DFT results

Q: What does r2SCAN meta-GGA give for the AuInSb (110) surface [F-43m, no. 216] (thickness t = 7.1 Å)?
A: The E_surf is 0.35 J m⁻².

Task: estimate the DFT-LDA result for the ordered K0.5Li0.5CuCl2 (001) surface [I222, no. 23] (thickness t = 16.0 Å).
Answer: E_surf 0.20 J m⁻²

Task: estimate the DFT (PBEsol) result for the Sc3Ru3Ge2Si (10-10) surface [P-62m, no. 189] (thickness t = 12.0 Å).
Answer: E_surf 2.15 J m⁻²

Q: What does HSE06 hybrid DFT give for the PdAuCuSn2 (11-20) surface [P3m1, no. 156] (thickness t = 6.6 Å) (remark: doubtful: it includes the strain energy of another functional's geometry)?
A: The E_surf is 0.75 J m⁻².

Q: What does DFT (PBEsol) give for the (100) surface of La2OSe2 [Cmc21] (8.3 Å film)?
A: The E_surf is 0.87 J m⁻².

Task: estimate the EAM (force field) result for the PdAg (11-20) surface [P-6m2, no. 187] (thickness t = 8.4 Å).
Answer: E_surf 1.37 J m⁻²

Q: What does HSE06 hybrid DFT give for the MgIr2Zn6 (11-20) surface [R-3m, no. 166] (thickness t = 14.6 Å) (remark: doubtful: it includes the strain energy of another functional's geometry)?
A: The E_surf is 1.04 J m⁻².

Q: What does DFT (PBEsol) give for the PuSbTe (100) surface [P4/nmm, no. 129] (thickness t = 4.3 Å)?
A: The E_surf is 0.74 J m⁻².

Q: What does DFT (PBEsol) give for the Ca3Au4Ge2 (001) surface [C2/m, no. 12] (thickness t = 15.9 Å)?
A: The E_surf is 0.70 J m⁻².

Q: What does DFT-LDA give for the USiS (100) surface [P4/nmm, no. 129] (thickness t = 7.4 Å) (remark: doubtful: it includes the strain energy of another functional's geometry)?
A: The E_surf is 1.77 J m⁻².

Task: estimate the DFT-LDA result for the In2AlN2As (100) surface [Imm2, no. 44] (thickness t = 9.2 Å) (remark: doubtful: it includes the strain energy of another functional's geometry).
Answer: E_surf 1.05 J m⁻²

Q: What does HISS give for the LaPdMnGe2 (100) surface [I-4m2, no. 119] (thickness t = 6.4 Å) (remark: doubtful: it includes the strain energy of another functional's geometry)?
A: The E_surf is 1.56 J m⁻².